Si-Si oxidation in Si(SiH3)2(OH)-SiH3 (Si cluster model) by aqueous H2O2 + HCl, 3 further explicit waters, etchant at 1 mol/L, its parts already together, an alternative to the lowest path found, one-step oxidation
functional: PBE0-D3(BJ)/SMD//B3LYP-D4
remark: this method missed its lab check
Δ‡G at 25 °C (greatest increase from the reactants or any preceding local minimum): 109.3 kJ/mol

Si–Si bond scission by HF2⁻ in water for the silicon model cluster SiH2(OH)–SiH3, 3 extra explicit H2O, [etchant] = 1 M, associative pathway
functional: ωB97M-V/SMD//B3LYP-D4
remark: this method missed its lab check
Δ‡G at 25 °C (greatest increase from the reactants or any preceding local minimum): 60.1 kJ/mol
log₁₀(k_TST/s⁻¹) per bond (25 °C, [etchant] = 1 M): 2.3
Eyring log(k2/M⁻¹ s⁻¹) per bond at 25 °C and infinite dilution: 2.3

aqueous-phase Si–Cl scission of SiCl(OH)2-Cl by HF, explicit solvation by 3 further H2O, 1 mol dm⁻³ etchant, direct mechanism involving no adduct, as an alternative to the lowest route found
functional: r2SCAN-D4/SMD//B3LYP-D4
remark: this method missed its lab check
Δ‡G at 25 °C (greatest increase from the reactants or any preceding local minimum): 48.0 kJ/mol

oxidative attack of aqueous HO2⁻ on the Si–Ge bond of the SiH(GeH3)(OH)–GeH3 cluster model of SiGe, 3 additional explicit water molecules, 1 M etchant, stepwise oxidation
functional: PBE0-D3(BJ)/SMD//B3LYP-D4
remark: this method missed its lab check; ωB97M-V's barriers for Ge and SiGe are far above those from measured etch rates
Δ‡G at 25 °C (greatest increase from the reactants or any preceding local minimum): 42.3 kJ/mol
log₁₀(k_TST/s⁻¹) per bond (25 °C, [etchant] = 1 M): 5.4

aqueous oxidation of the Ge-Ge bond of GeH2(GeH3)-GeH3 (a cluster model of germanium) by H2O2 with F⁻, +3 explicit H2O, [preassociated etchant] = 1 M, one-step oxidation
functional: ωB97M-V/SMD//B3LYP-D4
remark: this method missed its lab check; probably too high, as this functional overestimates saddles with a long O-O bond; ωB97M-V's barriers for Ge and SiGe are far above those from measured etch rates
Δ‡G at 25 °C (greatest increase from the reactants or any preceding local minimum): 171.9 kJ/mol
per-bond log10 TST rate (rate in s⁻¹) for 1 M preassociated etchant at T = 25 °C: -17.3

splitting of Si(OSiH3)(OH)2–CH3 (a cluster mimicking low-k organosilica) at the Si–C bond by HF2⁻ under aqueous conditions, 1 M etchant, 3 more waters treated explicitly, associative channel, distinct from the lowest-lying path found
functional: ωB97M-V/C-PCM//B3LYP-D4
remark: this method missed its lab check
Δ‡G at 25 °C (greatest increase from the reactants or any preceding local minimum): 165.4 kJ/mol

Si–N bond cleavage by aqueous OH⁻ in the silicon nitride cluster model Si(NH2)3-NHSiF3, 3 extra explicit H2O, [etchant] = 1 M, associative pathway
functional: PBE0-D3(BJ)/SMD//B3LYP-D4
remark: this method missed its lab check; ωB97M-V's Si-N barriers are far below those from measured etch rates
Δ‡G at 25 °C (greatest increase from the reactants or any preceding local minimum): 67.5 kJ/mol
log₁₀(k_TST/s⁻¹) per bond (25 °C, [etchant] = 1 M): 1.0

In–O bond cleavage in the In silicate cluster model [In(OH)3-OSi(OH)3]⁻ by OH⁻ in aqueous solution, extra explicit H2O: 3, etchant: 1 mol/L, reaction type: hydrolysis
functional: r2SCAN-D4/SMD//B3LYP-D4
remark: this method missed its lab check; continuum solvation is poor at so high a charge; the metal has fewer neighbors than in many solids, so may react far more easily than its film; the metal may hold too few waters; ωB97M-V's barriers on metals are below measured ones; forms with a further bridge, which can be much lower, were left out
Δ‡G at 25 °C (greatest increase from the reactants or any preceding local minimum): 37.5 kJ/mol
log₁₀(k_TST/s⁻¹) per bond (25 °C, [etchant] = 1 M): 6.2

breaking of the Si-C bond in a cluster model of SiC or SiCO, Si(OH)2F-CH2SiH3, through acid hydrolysis with H3O⁺ in water, 1 M etchant, +3 explicit H2O, direct reaction, no adduct formed
functional: r2SCAN-D4/SMD//B3LYP-D4
remark: this method missed its lab check; probably too high, as the hydronium must stay beside the bond
Δ‡G at 25 °C (greatest increase from the reactants or any preceding local minimum): 160.5 kJ/mol
log₁₀(k_TST/s⁻¹) per bond (25 °C, [etchant] = 1 M): -15.3

aqueous cleavage of the Si-O bond of Si(OH)2-O in the ring Si(OH)2O(Si(OH)2O)2 (a cluster model of strained SiO2) by HF2⁻, 1 M etchant, 3 more waters treated explicitly, associative channel, distinct from the lowest-lying path found
functional: PBE0-D3(BJ)/SMD//B3LYP-D4
remark: this method missed its lab check; a structure keeps a stray imaginary mode
Δ‡G at 25 °C (greatest increase from the reactants or any preceding local minimum): 57.2 kJ/mol

cleavage of the Si-N bond in Si(NH2)2(OH)-NHSiH3 (Si3N4 cluster model) by aqueous HF in the presence of HCl, 1 M pre-complexed etchant, +3 explicit H2O, associative route
functional: r2SCAN-D4/SMD//B3LYP-D4
remark: this method missed its lab check; probably overstates the barrier, as another protonated group would leave first; ωB97M-V's Si-N barriers are far below those from measured etch rates
Δ‡G at 25 °C (greatest increase from the reactants or any preceding local minimum): 30.2 kJ/mol
per-bond log10 TST rate (rate in s⁻¹) for 1 M preassociated etchant at T = 25 °C: 7.5

the aqueous cleavage of the Ge-Si bond of Ge(OH)2F-SiH3 (a cluster model of SiGe) by OH⁻, 3 further explicit waters, etchant at 1 mol/L, associative path
functional: PBE0-D3(BJ)/SMD//B3LYP-D4
remark: this method missed its lab check; ωB97M-V's barriers for Ge and SiGe are far above those from measured etch rates
Δ‡G at 25 °C (greatest increase from the reactants or any preceding local minimum): 108.6 kJ/mol
log₁₀(k_TST/s⁻¹) per bond (25 °C, [etchant] = 1 M): -6.2